HISS predicts that CoCu₂Ag₂ (P3m1) (under 16 GPa pressure) has a magnetization M of 0.40 Bohr magnetons per atom.
rSCAN gives γ′-tetracobalt nitride (uniaxial [111] strain of -2%) a magnetization M of 1.34 Bohr magnetons per atom.
SCAN gives FeCoSi₂ (P4/mmm) a magnetization M of 0.28 Bohr magnetons per atom.
SOGGA11 predicts that NbNi (P4/mmm) (same cell size and shape as VNi) has a magnetization M of 0.00 Bohr magnetons per atom.
DFT-HSE06 predicts that MnPtO4 (I41md) (remark: not the ground state) has a magnetization M of 0.50 Bohr magnetons per atom.
BLYP+U predicts that CaFeOTe (P2₁/m) has a magnetization M of 0.00 Bohr magnetons per atom.
r2SCAN+rVV10 predicts that MnCo₇ (Fm3̄m) has a magnetization M of 1.99 Bohr magnetons per atom.
PBEsol+U predicts that BaMnWO₆ (P312) (+2% strain along [112̄0], no Poisson relaxation) has a magnetization M of 0.33 Bohr magnetons per atom.